Simulation summary

Crystal; Space group; Functional; Energy relative to the composition-weighted average of Ga4TeSeS2 and In4TeSeS2 in their Cm forms [meV/atom]
In2Ga2TeSeS2; Cm; LDA; 5.506